Task: estimate the r2SCAN+rVV10 result for AlSiTe<sub>3</sub> (space group P-31m, #162).
Answer: energy release (−ΔE) on reactive uptake of O<sub>2</sub> 9.38 eV per molecule and O<sub>2</sub> uptake by weight in the first reaction step 5.5 %

Task: estimate the r2SCANh result for Rb2PtTe2 (space group Immm) (species: O2, start: crystal).
Answer: energy release (−ΔE) on reactive uptake of O<sub>2</sub> 3.66 eV per molecule and O<sub>2</sub> uptake by weight in the first reaction step 6.2 %

Q: What does r2SCAN+rVV10 give for MgCdSeS (space group P3m1, #156) (remark: the crystal is unstable)?
A: The energy release (−ΔE) on reactive uptake of O<sub>2</sub> is 6.06 eV per molecule.

Task: estimate the r2SCAN result for SrCd<sub>2</sub>P<sub>2</sub> (space group P-3m1, #164).
Answer: energy release (−ΔE) on reactive uptake of O<sub>2</sub> 7.83 eV per molecule and O<sub>2</sub> uptake by weight in the first reaction step 11.4 %

Q: What does HSEsol give for BiSbTe (space group P3m1, #156) (remark: the crystal is unstable)?
A: The energy release (−ΔE) on reactive uptake of O<sub>2</sub> is 4.47 eV per molecule.

Task: estimate the r2SCAN result for chalcopyrite zinc silicon arsenide (space group I-42d, #122).
Answer: energy release (−ΔE) on reactive uptake of O<sub>2</sub> 8.62 eV per molecule and O<sub>2</sub> uptake by weight in the first reaction step 13.2 %

Q: What does r2SCAN give for RuAsP (space group P2/m, #10) (remark: the crystal is unstable)?
A: The energy release (−ΔE) on reactive uptake of O<sub>2</sub> is 5.48 eV per molecule.

Task: estimate the r2SCAN result for TiMoN2 (space group Pmmn) (remark: the crystal is unstable).
Answer: energy release (−ΔE) on reactive uptake of O<sub>2</sub> 8.19 eV per molecule